With r2SCAN on HSE06 geometries, we obtain for Hf substituting for La next to Hf substituting for La in hexagonal La2O3 (P-3m1) (charge +1, spin 1/2, about C1 symmetry, nucleus: O with 1 Hf at 2.05 Å and 3 La at 2.39 to 2.46 Å, 2.05 Å from the atom with the most spin, mean of 2 alike) (remark: this charge is never the stable one) a net unpaired spin inside the atomic Voronoi polyhedron of 0.064 electrons. With PBEsol on HSE06 geometries, we obtain for Zr substituting for Hf next to a missing O atom in monoclinic HfO2 (P21/c) (charge +1, spin 1/2, on the O site with 3 Hf at a mean 2.08 Å, about C1 symmetry, nucleus: Hf with 6 O at 2.03 to 2.16 Å, 4.1 Å from the atom with the most spin) a net unpaired spin inside the atomic Voronoi polyhedron of 0.167 electrons.